Calculated properties

compound; space group; system; functional; shortest phosphorus-copper distance [Å]; displacement of P from the ideal lattice site [Å]
copper (Cu); Fm-3m, No. 225; substitutional Mn-P pair (both on Cu sites), 108-site supercell, pair separation 2.56 Å, lattice-site separation 2.53 Å, 4 common host neighbors; r²SCAN; 2.47; 0.05